Computed values

cubic Li2AuTl (F-43m), r2SCAN lattice parameters and atomic positions by DFT-r2SCAN (remark: the lattice has imaginary phonons at 295 K in one or more functionals) -> product of bulk resistivity and electron mean free path, ρ₀λ, for constant mean free path 10.7 ×10⁻¹⁶ Ω m²
amorphous Ga2O3, O atom (bonded to 3 Ga; 2.79 Å from the defect) at interstitial H (charge +1; as a hydroxyl; nearest metals Ga at 2.3 Å, Ga at 2.6 Å, Ga at 2.7 Å, Ga at 2.8 Å and Ga at 2.9 Å) by DFT-r2SCAN (remark: such values missed their lab check; a learned potential made the glass; includes a lasting rearrangement of the glass) -> ¹⁷O QCC (C_Q) 4.98 MHz, EFG asymmetry parameter η 0.35
sapphire (aluminum oxide), Bi at the Al position, charge state 0, 1×10²⁰ defects per cm³ by PBEsol (partly with r²SCAN force constants) + T-matrix and Boltzmann transport (remark: the same calculation in r2SCAN missed its lab check) -> mean phonon scattering rate at 2 THz due solely to defect-induced IFC changes 0.77 ns⁻¹, mean phonon scattering rate at 3 THz due solely to defect-induced IFC changes 4.2 ns⁻¹, mean phonon scattering rate at 4 THz due solely to defect-induced IFC changes 16 ns⁻¹, mean phonon scattering rate at 6 THz due solely to defect-induced IFC changes 170 ns⁻¹, mean phonon scattering rate at 8 THz due solely to defect-induced IFC changes 160 ns⁻¹, mean phonon scattering rate at 12 THz due solely to defect-induced IFC changes 190 ns⁻¹
splitting of surface-bound CH3CHCH2 into surface-bound CH2CHCH2 and H on the Co/Si-terminated (100) face of CoSi already carrying 15.4 adsorbed silicon atoms per square nanometer, simulation cell of 1.17 nm² in the surface plane by optB88-vdW//rev-vdW-DF2 (remark: not checked against measurements; the surface itself rearranges; the layer rearranges into a higher form than its reference, and a lower one may exist) -> ΔEr (each adsorbed species calculated separately) -0.15 eV
C2H4 adsorbed on the Rh (211) facet by rev-vdW-DF2 (remark: this method missed its lab check on binding energies) -> G_ads (harmonic), 10 Pa, 200 °C -0.45 eV, G_ads (harmonic), 10 Pa, 300 °C -0.20 eV, G_ads (harmonic), 10 Pa, 400 °C 0.03 eV
electron-impact cracking of RuH2F gas to RuHF⁺ + H + 2e⁻ by r²SCAN-D4//ωB97X-D3(BJ) (remark: not checked against measurements; a species has a lower, rearranged form) -> thermochemical threshold at 0 K 11.29 eV
reaction of adsorbed MoCl5 with adsorbed Si to give adsorbed MoCl4 and adsorbed SiCl on Mo(110) pre-covered with 10.7 Si atoms per nm², simulation cell of 1.12 nm² in the surface plane by r²SCAN+rVV10//rev-vdW-DF2 (remark: the same calculation in rev-vdW-DF2 missed its lab check on clean surfaces' barriers; an adsorbed state may be short-lived; it may split as it lands; the saddle has no imaginary mode on a rigid slab; the barrier may be too low, as DFT didn't follow the whole path; DFT didn't follow the whole path) -> energy barrier measured from the isolated adsorbed reactants 1.23 eV
isolated neutral C–Zr atom pair, in the lowest electronic state located by scalar-relativistic r²SCAN -> HOMO level at 0.125 Å separation -4.55 eV, HOMO level at 0.15 Å separation -4.61 eV, HOMO level at 0.2 Å separation -4.71 eV, HOMO level at 0.25 Å separation -3.62 eV, HOMO level at 0.3 Å separation -4.42 eV, HOMO level at 0.35 Å separation -4.15 eV